{"compound": "CaPt2InGe", "space_group": "P4/nmm", "method": "r²SCAN", "Re εr at 633 nm wavelength": -10, "ε2 at 633 nm": 13}
{"compound": "Np4PuS10", "space_group": "I4/m", "method": "r²SCAN", "local magnetic moment on Np [μB]": 2.95, "local magnetic moment on Pu [μB]": 4.16}